Li2Ni3Si3O10 (space group C2/c) was studied in r²SCAN+U, where its free energy of adsorbed OH equals 1.47 eV, its overpotential of oxygen evolution equals 0.95 V, its free energy of the step from OH to O equals 2.18 eV and its distance from 1.6 eV of the free energy of the step from OH to O equals 0.58 eV.
Within r2SCAN meta-GGA, Ni16GeP5 (space group P-1) is found to have a net moment of 0.0 μB per atom.
Within r2SCAN meta-GGA, SrRh2Zn9 (space group I41/amd) is found to have a volume of 16 Å³ per atom.
Within r2SCAN meta-GGA, the (111) GaAl2N3 surface (space group Cm) is found to have a surface energy of 2.2 J/m².
Within r2SCAN meta-GGA, Zr5NbC6 (space group C2/m) is found to have a density of 6.76 g/cm³, an energy above competing phases of -7 meV/atom, a cohesive energy of 7.67 eV/atom and a states at Fermi level of 0.18 per eV per atom.
AlSiS (space group R-3m) (element: Si) was studied in r²SCAN-L, where its change of ²⁹Si's mean shielding with volume equals -2.02 ppm per % and its largest span of ²⁹Si's shielding equals 44 ppm.
Y6SbS4 (space group Cmcm) was studied in r²SCAN+rVV10, where its net moment equals 0.0 μB per atom.
Rb4BiAl(IO3)10 (space group C2) was studied in r²SCANh, where its net moment equals 0.0 μB per atom.
Within HSE06 hybrid DFT, CuGeAsTe (space group I212121) is found to have a computed band gap of 0.5 eV.
Within DD-r²SCANH with spin-orbit coupling, CuMg2GaS4 (space group I-42m) is found to have an excess of the least direct gap over the band gap by DD-r2SCANH of 0.00 eV.
Within HSEsol, Ag8Cd15Al8SnS32 (space group I-4) is found to have a computed band gap with spin-orbit coupling of 1.46 eV, a density of 4.44 g/cm³ and an energy above competing phases of 19 meV/atom.
the (10-11) Hf2AuAl3 surface (space group R-3m) was studied in r2SCAN meta-GGA, where its adsorption energy of H by r2SCAN equals -0.77 eV.